Formula & Symmetry & System & Theory & Remark & Result \\
\hline
wurtzite GaN & P6$_{3}$mc, #186 & Be$_{Ga}$-Be$_{Ga}$ associate & HSE & shallow levels aren't counted & lowest stable charge state -2 e \\
sarabauite CaSb$_{10}$O$_{10}$S$_{6}$ & - & Eu$_{Ca}$ & r²SCAN with HSE06 band edges & The perfect crystal gains by a distortion that a defect or a carrier set off in another calculation, so it is probably unstable at 0 K, and these numbers are for the undistorted form & ZPL energy for hole capture by the 0 charge state 1.27 eV; lattice relaxation energy for hole capture by the 0 charge state 0.22 eV; average phonon energy for hole capture in charge state 0 55 meV; Huang–Rhys factor S (lower bound, hole capture, q = 0) 4.0; classical barrier for nonradiative hole capture in charge state 0 1.26 eV; emission peak energy for radiative hole capture in charge state 0 1.05 eV \\